Calculated properties

* V2AlC MAX phase (P63/mmc, #194), copper incorporated on the vanadium sublattice (Cu_V), sublattice concentration 1/16: r2SCAN meta-GGA ΔE_sub 2.57 eV
* monoclinic MnPtSe4 (C2/m, #12), atomically thin sheet, number of layers: 1: TM (remark: not the ground state) magnetic moment per atom 0.50 μB/atom
* monoclinic Nb5SiAs2 (C2/c, #15), neutral arsenic-on-silicon antisite (As_Si), pure-element reservoirs, 32-atom supercell: r²SCAN+SOC (remark: doubtful: it includes the strain energy of another functional's geometry) defect formation energy 0.88 eV
* ε-FeSi-type NiSi, cadmium incorporated on the nickel sublattice (Cd_Ni), sublattice concentration 1/16: PET-OMat-S (machine-learned potential) ΔE_sub 3.94 eV